Y4Po3Te in Pm-3m was studied in r2SCAN+SOC (remark: doubtful: the cell and its end members may not have kept one structure), where its energy relative to the composition-weighted average of YPo and YTe in their Fm-3m forms equals 7.577 meV/atom.

Within r²SCAN, Y4PoTe3 in #221 (remark: doubtful: the cell and its end members may not have kept one structure) is found to have an energy relative to the composition-weighted average of YPo and YTe in their Fm-3m forms of 7.550 meV/atom.